Calculated properties

crystal & system & functional & remark & result \\
\hline
Ta-site Y in amorphous Ta75Si25 & avg. over sites & DFT (r2SCAN) & not checked against measurements; a learned potential made the glass; only 1 site gave a value; sites were chosen for an easy hop of the host's atom & binding energy to a neighbouring Ta vacancy (positive if they attract) 1.03 eV; barrier to hop into a neighbouring Ta vacancy 0.37 eV; activation energy of the vacancy hop relative to Ta's own (barrier difference less binding) -1.49 eV \\
Li on Ta's site in amorphous TaC & mean over sites & PBEsol on r2SCAN geometries & not checked against measurements; a learned potential made the glass; some hops don't start from their lowest state; only 2 sites gave a value; sites were chosen for an easy hop of the host's atom & binding energy to a neighbouring Ta vacancy (positive if they attract) -0.20 eV \\
Ta-site Sb in amorphous Ru37Ta37N26 & avg. over sites & PBEsol on r2SCAN geometries & not checked against measurements; a learned potential made the glass; some hops differ from the host atom's; only 2 sites gave a value; sites were chosen for an easy hop of the host's atom & binding energy to a neighbouring Ta vacancy (positive if they attract) 0.42 eV \\
Ta-site Re in amorphous TaC & avg. over sites & PBEsol on r2SCAN geometries & not checked against measurements; a learned potential made the glass; sites were chosen for an easy hop of the host's atom & binding energy to a neighbouring Ta vacancy (positive if they attract) -0.19 eV \\
Ta-site Sn in amorphous TaB2 & avg. over sites & RPBE on r2SCAN geometries & not checked against measurements; a learned potential made the glass; only 2 sites gave a value; sites were chosen for an easy hop of the host's atom & binding energy to a neighbouring Ta vacancy (positive if they attract) 0.68 eV \\